{"compound": "IrInAs (iridium indium arsenide)", "space_group": "F-43m", "method": "r2SCAN", "ρ [g cm⁻³]": 10.75, "E_compound − E_competing phases [meV atom⁻¹]": 297, "atomization energy per atom [eV atom⁻¹]": 4.25, "density of states at the Fermi energy [per eV per atom]": 0.52}
{"compound": "intermetallic SrCoAl₄", "space_group": "Pmma", "method": "r2SCAN", "ρ [g cm⁻³]": 3.74, "E_compound − E_competing phases [meV atom⁻¹]": 26, "atomization energy per atom [eV atom⁻¹]": 3.84, "density of states at the Fermi energy [per eV per atom]": 0.36}
{"compound": "TlCuZrSe3", "space_group": "Cmcm", "method": "r2SCAN", "ρ [g cm⁻³]": 6.84, "E_compound − E_competing phases [meV atom⁻¹]": -19, "atomization energy per atom [eV atom⁻¹]": 4.24}
{"compound": "In₄Te₅ (indium telluride)", "space_group": "P-3m1", "method": "r2SCAN+rVV10", "ρ [g cm⁻³]": 6.60, "E_compound − E_competing phases [meV atom⁻¹]": 25, "atomization energy per atom [eV atom⁻¹]": 2.97, "density of states at the Fermi energy [per eV per atom]": 0.21}
{"compound": "thallium(I) hydroxide (TlOH)", "space_group": "R3m", "method": "optB86b-vdW", "ρ [g cm⁻³]": 6.70, "E_compound − E_competing phases [meV atom⁻¹]": 54, "observed": "TlOH (phase not stated): density = 7.44 g/cm³ (298 K)"}
{"compound": "Sc2Pt6Zn11", "space_group": "R-3m", "method": "r2SCAN", "ρ [g cm⁻³]": 10.81, "E_compound − E_competing phases [meV atom⁻¹]": 124, "atomization energy per atom [eV atom⁻¹]": 3.61, "density of states at the Fermi energy [per eV per atom]": 0.49}
{"compound": "KSr₂As (potassium strontium arsenide)", "space_group": "R-3m", "method": "r2SCAN+rVV10", "ρ [g cm⁻³]": 2.35, "E_compound − E_competing phases [meV atom⁻¹]": 100, "atomization energy per atom [eV atom⁻¹]": 2.73, "density of states at the Fermi energy [per eV per atom]": 0.50}
{"compound": "InMgSbSe", "space_group": "Pmn2₁", "method": "r2SCAN+rVV10", "ρ [g cm⁻³]": 4.63, "E_compound − E_competing phases [meV atom⁻¹]": 108, "atomization energy per atom [eV atom⁻¹]": 3.22}
{"compound": "Fe6CO2F18", "space_group": "P-3m1", "method": "r2SCAN+U+rVV10", "ρ [g cm⁻³]": 3.34}
{"compound": "Cu₄Au₂Be₂Te₃ (copper gold beryllium telluride)", "space_group": "P-4m2", "method": "r2SCAN", "ρ [g cm⁻³]": 8.45, "E_compound − E_competing phases [meV atom⁻¹]": 149, "atomization energy per atom [eV atom⁻¹]": 3.41, "density of states at the Fermi energy [per eV per atom]": 0.26}
{"compound": "ZnBe4Se5", "space_group": "I-4", "method": "r2SCAN", "ρ [g cm⁻³]": 4.53, "E_compound − E_competing phases [meV atom⁻¹]": 10, "atomization energy per atom [eV atom⁻¹]": 3.84}
{"compound": "Ti4TaN3", "space_group": "R-3m", "method": "r2SCAN", "ρ [g cm⁻³]": 7.41, "E_compound − E_competing phases [meV atom⁻¹]": 34, "atomization energy per atom [eV atom⁻¹]": 6.65, "density of states at the Fermi energy [per eV per atom]": 0.40}
{"compound": "NaCuAl₂Te₄ (sodium copper aluminum telluride)", "space_group": "C2/m", "method": "r2SCAN+rVV10", "ρ [g cm⁻³]": 4.51, "E_compound − E_competing phases [meV atom⁻¹]": 70, "atomization energy per atom [eV atom⁻¹]": 3.38}
{"compound": "intermetallic DyPdAgZn", "space_group": "F-43m", "method": "PBEsol", "ρ [g cm⁻³]": 10.20, "density of states at the Fermi energy [per eV per atom]": 0.57}
{"compound": "InZnOF₃", "space_group": "Amm2", "method": "r2SCAN+rVV10", "ρ [g cm⁻³]": 5.59, "E_compound − E_competing phases [meV atom⁻¹]": 61, "atomization energy per atom [eV atom⁻¹]": 4.07}
{"compound": "Ba₃Sb (barium antimonide)", "space_group": "Cmcm", "system": "no spin", "method": "r2SCAN+rVV10", "ρ [g cm⁻³]": 4.49, "atomization energy per atom [eV atom⁻¹]": 3.13, "density of states at the Fermi energy [per eV per atom]": 1.269}